K₃DySc₂O₆ (space group C2/m, no. 12); HSE06 (remark: 4f moments left out); net magnetic moment μ: 0.0 μ_B/atom